Calculations on tetragonal Ca$_2$Pt$_4$Si$_3$Sb in P-4m2 with r2SCAN meta-GGA yield an incompressibility of 127 GPa.
With r2SCAN meta-GGA, we obtain for tetragonal SrRhPdP$_2$ in I-4m2 a plasma frequency of 3.62 eV, a Fermi-surface rms average of v$_F$ of 3.61 ×10⁵ m/s, a product of electrical resistivity ρ and carrier mean free path λ of 17.1 ×10⁻¹⁶ Ω m², an ω$_p$,min of 2.85 eV, a highest plasma frequency ω$_p$ in any direction of 4.80 eV and a product of resistivity and electron mean free path along the most favourable axis of 10.7 ×10⁻¹⁶ Ω m².